Computed values

When C$_6$H$_4$Br$_2$O$_2$Se (space group Pc) (P = 1.5 GPa) is calculated with MS-B86bl (remark: doubtful), the orientationally averaged effective hole mass (harmonic average) is 4.126 m_e.
We ran r²SCAN+D3(BJ) on monoclinic benzene (C$_6$H$_6$) (space group P2$_1$/c) (P = 3 GPa) (remark: doubtful) and found that its orientationally averaged effective hole mass (harmonic average) is 1.876 m_e.